| Formula | System | Functional | Remark | Outward kinetic energy left to the SiH once it has escaped (estimated after a recoil of 10.3 eV) [eV] | Outward kinetic energy left to the SiH once it has escaped (estimated after a recoil of 13.53 eV) [eV] | Outward kinetic energy left to the SiH once it has escaped (estimated after a recoil of 15.6 eV) [eV] |
|---|---|---|---|---|---|---|
| H-passivated Si(111) (one H per top-layer Si) | recoil ejection of SiH from the surface, 1.15 nm² cell at 0 K, SiH group kicked as a whole at 50° from the outward normal and a random open azimuth, 3 Si-Si bonds to the surface, its Si 1.50 Å below the highest atom | r2SCAN molecular dynamics | not checked against measurements | 0.02 | 1.02 | 1.56 |